formula  case  method  remark  initial mean ICOHP of intact O–Sn backbonds, surface O later bonded to 1 added H [eV]  average O-Sn back-bond ICOHP after surface modification (unbroken bonds, surface O with 1 added H) [eV]
HBr-covered rutile SnO2(110) (1.6 HBr/nm², initially bare)  1.29 nm^2 surface supercell  r2SCAN+rVV10  from a provisional projection; sensitive to the slab's thickness  -6.07  -4.17